Calculated properties

[PET-OMat-S (machine-learned potential)] Bi2AsN (P4/mmm, tetragonal) (remark: without LO-TO splitting): highest zone-center phonon frequency = 122 cm-1